Simulation summary

Formula; Space group; Theory; Magnetization M [Bohr magnetons per atom]
trigonal AlTa4Se9; P3m1, No. 156; r2SCAN+D4; 0.00